Computed values

Zn segregated at the Σ3 (112)[1-10] symmetric tilt grain boundary in fcc Rh, solute swapped for a Rh atom 0.5 Å from the plane of the boundary, one per 0.71 nm² of boundary area by r²SCAN (remark: this method missed its lab check) => segregation energy from a substitutional site in bulk Rh (negative if bound) -0.08 eV